## La₂YbRhO₆ in #14
DFT-r2SCAN results
formation energy: -2.97 eV/atom

## C₆H₅IO in #14
r2SCAN+rVV10 results
formation energy: 0.06 eV/atom

## Sr₃Fe₂TeO₉ in #164
r2SCAN+U results
formation energy: -2.35 eV/atom

## Fr₆RaCl₈ in #225
r2SCAN+rVV10 results
formation energy: -2.33 eV/atom

## CaRh3C in Pm-3m
DFT-r2SCAN results
formation energy: -0.29 eV/atom

## TaMnFe in #74
DFT-r2SCAN results
formation energy: -0.09 eV/atom

## Ti₂ON₂ in #1
DFT-r2SCAN results
formation energy: -2.13 eV/atom

## BaIn₂Ga₂ in #139
DFT-r2SCAN results
formation energy: -0.47 eV/atom

## AcMg2H7 in P41212
DFT-r2SCAN results
formation energy: -0.42 eV/atom

## Hf₃Rh₂Cu in #123
DFT-r2SCAN results
formation energy: -0.64 eV/atom

## Bi₂Sn₃S₈ in #12
r2SCAN+rVV10 results
formation energy: -0.38 eV/atom

## ScNiC in #131
DFT-r2SCAN results
formation energy: -0.46 eV/atom

## Sc₉Ga₃O₂ in #164
DFT-r2SCAN results
formation energy: -1.26 eV/atom

## BaCuAuP in #129
DFT-r2SCAN results
formation energy: -0.69 eV/atom

## SrNiAs in #194
DFT-r2SCAN results
formation energy: -0.88 eV/atom

## Y3Cu4Au2 in C2/m
DFT-r2SCAN results
formation energy: -0.48 eV/atom